Calculated properties

When CH$_{2}$CHCHCH$_{2}$O on Rh(111) is calculated with rev-vdW-DF2, the nearest-neighbour C_ads–Rh_surf distance is 2.11 Å, the nearest-neighbour O_ads–Rh_surf distance is 2.10 Å, the max. C-C bond length (adsorbate) is 1.52 Å and the C–O bond length in the adsorbate is 1.44 Å.